DFT results

HfCoSi (space group F-43m), substitutional W on the Hf site (WHf), 1 out of 8
functional: GGA-PBEsol
substitution energy: 0.05 eV

Nb₂W₃Mo₂(100) surface (space group C2/m), 4.9-Å-thick slab
functional: LDA
density of states within about 0.2 eV of the Fermi level: 1.387 states/eV per atom